[r2SCAN+U] rutile NiF2 (P42/mnm), at 600 K: median free path (heat carriers) = 9.7 nm, median speed (heat carriers) = 3.0 km/s, median lifetime (heat carriers) = 2.9 ps
[r2SCAN+U] Ca1 O4 Ti2 (#63), temp. 300 K: median free path (heat carriers) = 35 nm, median speed (heat carriers) = 4.2 km/s, median lifetime (heat carriers) = 6.8 ps